Calculated properties

According to the RPA on a reaction (on r2SCAN's orbitals), MgTiN2 (space group R-3m) has a RPA-calculated energy liberated on incorporation of O2 of 7.90 eV per molecule.
At the the RPA on a reaction (on r2SCAN's orbitals, with some energies from r2SCAN) level, niobium phosphide (space group I41md) (remark: with the correction of another form of a product) shows a RPA-calculated energy liberated on incorporation of O2 of 6.30 eV per molecule.